Simulation summary

When rhombohedral Fe3SO6 (R3, No. 146) (at 15 GPa) is calculated with PBEsol, the average volume per atom is 9.6 Å^3/atom.

We ran PBE on orthorhombic Ru3Ni2 intermetallic (Immm, No. 71) and found that its crystallographic density Dx is 10.95 g/cm³, its avg. NN distance rNN is 2.541 angstrom, its unit-cell parameter a is 2.650 angstrom, its b is 3.721 angstrom, its lattice constant c is 12.94 angstrom and its average distance from the Ru site to its 12 nearest neighbors is 2.633 angstrom.

We ran TPSS on kappa-carbide Co3AlC (remark: doubtful: the average over energy may be far from the value at the Fermi level itself, and can even change the other way) and found that its DOS within ~0.2 eV of EF is 0.530 states/eV per atom.

When trigonal ordered In0.375Al0.625N (P3m1, No. 156) (+1.5% uniaxial strain along [0001]) is calculated with PBE0@PBE, the theoretical minimum direct band gap is 2.012 eV.